Calculations on Hf2TiSiGe in Pmc2_1 with r²SCAN yield a transverse speed of sound in a polycrystal of 3.284 km/s and an elastic Debye temperature of 416.7 K.
With SevenNet-l3i5 (machine-learned potential), we obtain for YSc2Ti3Pt3 in Amm2 a transverse speed of sound in a polycrystal of 1.501 km/s and an elastic Debye temperature of 188.2 K.
Calculations on La4Ni4FeRu3Al8 in I-42m with SevenNet-l3i5 (machine-learned potential) yield a transverse speed of sound in a polycrystal of 2.000 km/s and an elastic Debye temperature of 256.4 K.
Calculations on ordered Ba0.75Sr0.25Po in Pm-3m with r²SCAN yield a transverse speed of sound in a polycrystal of 1.656 km/s and an elastic Debye temperature of 153.8 K.
Calculations on CdHg3SeS3 in R3m with Stillinger-Weber (force field) yield a transverse speed of sound in a polycrystal of 1.915 km/s and an elastic Debye temperature of 216.0 K.
With MACE-MPA-0 (machine-learned potential), we obtain for NiPt3Pd8Tl4 in I4/mmm a transverse speed of sound in a polycrystal of 1.662 km/s and an elastic Debye temperature of 216.3 K.
With PET-OMat-S (machine-learned potential), we obtain for ordered ScPt5Si0.5Ge0.5 in I4/mmm a transverse speed of sound in a polycrystal of 2.212 km/s and an elastic Debye temperature of 291.4 K.
With EAM (force field), we obtain for MoW2Pt6Cu3 in Cmmm a transverse speed of sound in a polycrystal of 1.637 km/s and an elastic Debye temperature of 225.3 K.
With GGA-PBEsol, we obtain for Sr3AsSb in Pmmn a transverse speed of sound in a polycrystal of 2.166 km/s and an elastic Debye temperature of 219.9 K.
Calculations on Ga5PNAs2Sb in Cm with PET-OMAD-S (machine-learned potential) yield a transverse speed of sound in a polycrystal of 2.716 km/s and an elastic Debye temperature of 329.8 K.
Calculations on ordered PdSi2.5Ge0.5P2 in P1 with PET-MAD-S 1.6 (machine-learned potential) yield a transverse speed of sound in a polycrystal of 3.744 km/s and an elastic Debye temperature of 477.4 K.
With PET-MAD-S 1.6 (machine-learned potential), we obtain for ordered Hg0.2Zn0.8S0.2Te0.5Se0.3 in C2 a transverse speed of sound in a polycrystal of 2.017 km/s and an elastic Debye temperature of 226.2 K.